Computed values

Formula & Case & Functional & Remark & Charge state at the electrode Fermi level [e] & Defect-induced gain in Bader electrons of the electrode & Bader partial charge of Cl [e] & Distance from the Cl atom to its nearest bonded neighbour, Hf [Å] \\
\hline
Cl on O's site in a stack of monoclinic HfO2(010) between Mo(110) electrodes & 9.9 Å from the electrode's outer plane at interface 1, in the monoclinic HfO2, at a site bonded to 3 Hf, 9.4×10¹³ per cm² & r2SCAN meta-GGA & one site in one model & 1 & 0.21 & -0.69 & 2.400 \\
Cl-substituted O site in an a-HfO2 layer stack contacted by TiN(001) electrodes & 8.5 Å from the electrode's outer plane at interface 1, in the amorphous HfO2, at a site bonded to 3 Hf, 8.6×10¹³ per cm² & r2SCAN meta-GGA & one site in one model & 1 & 0.46 & -0.72 & 2.540 \\